{"compound": "α-Bi₂Pd", "space_group": "C2/m", "method": "DFT-LDA", "remark": "doubtful", "DOS within ~0.2 eV of E_F [states/eV per atom]": 0.371}
{"compound": "SrIn₂", "space_group": "P6₃/mmc", "method": "DFT (PBEsol)", "DOS within ~0.2 eV of E_F [states/eV per atom]": 0.149}
{"compound": "CuTiO₂", "space_group": "R-3m", "method": "rev-vdW-DF2", "DOS within ~0.2 eV of E_F [states/eV per atom]": 0.566, "mean Fermi velocity ⟨v_F⟩ [10⁵ m/s]": 2.990}
{"compound": "TaWMoP3", "space_group": "Amm2", "system": "(010) surface, 4.9 Å film", "method": "DFT (PBEsol)", "DOS within ~0.2 eV of E_F [states/eV per atom]": 0.569}
{"compound": "YCI", "space_group": "C2/m", "system": "sheet, 1 layer", "method": "rev-vdW-DF2", "DOS within ~0.2 eV of E_F [states/eV per atom]": 0.300}
{"compound": "nickel monosilicide", "system": "slab model of the (100) surface, film thickness ~8 Å", "method": "DFT (PBEsol)", "DOS within ~0.2 eV of E_F [states/eV per atom]": 0.546}
{"compound": "CrMnTe2", "space_group": "P-3m1", "system": "(11-20) surface, 6.1 Å film", "method": "DFT (PBEsol)", "DOS within ~0.2 eV of E_F [states/eV per atom]": 0.636, "spin polarisation near the Fermi level [%]": 29.12, "maximum spin magnetic moment on a single atom [μ_B]": 3.616}
{"compound": "1T-platinum(IV) selenide", "space_group": "P-3m1", "system": "2D slab, thickness of 3 layers", "method": "LDA+SOC", "remark": "doubtful", "DOS within ~0.2 eV of E_F [states/eV per atom]": 0.202}
{"compound": "ZrSnSe₄", "space_group": "P2/m", "system": "2D slab, thickness of 2 layers", "method": "r2SCAN meta-GGA", "DOS within ~0.2 eV of E_F [states/eV per atom]": 0.167}
{"compound": "Co2Pd", "system": "(001) film, about 12 Å thick ({110} on the underlying cubic axes), with Ni for the outermost Co", "method": "DFT (PBE)", "DOS within ~0.2 eV of E_F [states/eV per atom]": 1.383, "spin polarisation near the Fermi level [%]": -76.89, "maximum spin magnetic moment on a single atom [μ_B]": 1.831}
{"compound": "L10 NiFe", "space_group": "P4/mmm", "system": "(110)-oriented surface, 7.0 Å thick", "method": "DFT-LDA", "DOS within ~0.2 eV of E_F [states/eV per atom]": 1.152, "spin polarisation near the Fermi level [%]": -59.32, "maximum spin magnetic moment on a single atom [μ_B]": 2.957}
{"compound": "antifluorite diiridium phosphide", "system": "(111)-oriented surface, 9.7 Å thick", "method": "rev-vdW-DF2", "DOS within ~0.2 eV of E_F [states/eV per atom]": 0.341}
{"compound": "TaNb", "space_group": "Cmmm", "system": "(010) surface, 13.9 Å film", "method": "DFT (PBE)", "DOS within ~0.2 eV of E_F [states/eV per atom]": 1.282}
{"compound": "CrB-type nickel monoboride", "system": "(100)-oriented surface, 7.2 Å thick", "method": "DFT (PBEsol)", "DOS within ~0.2 eV of E_F [states/eV per atom]": 0.324}
{"compound": "Nb₃AsP₂", "space_group": "Imm2", "system": "(010)-oriented surface, 15.2 Å thick", "method": "DFT (PBE)", "DOS within ~0.2 eV of E_F [states/eV per atom]": 0.474}
{"compound": "NbW", "space_group": "Cmme", "system": "(010) surface, 6.9 Å film", "method": "DFT (PBEsol)", "DOS within ~0.2 eV of E_F [states/eV per atom]": 0.996}
{"compound": "fluorite-type platinum dialuminide", "method": "PW91", "DOS within ~0.2 eV of E_F [states/eV per atom]": 0.393, "mean Fermi velocity ⟨v_F⟩ [10⁵ m/s]": 9.890}
{"compound": "NiRu", "space_group": "P4/mmm", "method": "LDA (VWN)", "DOS within ~0.2 eV of E_F [states/eV per atom]": 1.364, "mean Fermi velocity ⟨v_F⟩ [10⁵ m/s]": 3.768}
{"compound": "Li₅In₄", "space_group": "P-3m1", "system": "(11-20)-oriented surface, 9.4 Å thick", "method": "DFT-LDA", "DOS within ~0.2 eV of E_F [states/eV per atom]": 0.336}
{"compound": "rock salt lanthanum monotelluride", "space_group": "Fm-3m", "system": "(001)-oriented surface, 19.5 Å thick", "method": "DFT (PBE)", "DOS within ~0.2 eV of E_F [states/eV per atom]": 0.766}
{"compound": "PtSn4", "space_group": "Ccce", "system": "(001) surface, 9.8 Å film", "method": "WC", "DOS within ~0.2 eV of E_F [states/eV per atom]": 0.571}
{"compound": "hafnium(IV) carbide", "system": "slab model of the (001) surface, approx. thickness 12 Å, Zr instead of the outermost Hf", "method": "DFT (PBEsol)", "DOS within ~0.2 eV of E_F [states/eV per atom]": 0.161}
{"compound": "MgYTl", "space_group": "P-62m", "method": "DFT (PBE)", "remark": "doubtful", "DOS within ~0.2 eV of E_F [states/eV per atom]": 0.200}
{"compound": "CoCuAl₂", "space_group": "Pmn2₁", "system": "(100)-oriented surface, 4.1 Å thick", "method": "DFT (PBE)", "DOS within ~0.2 eV of E_F [states/eV per atom]": 0.610}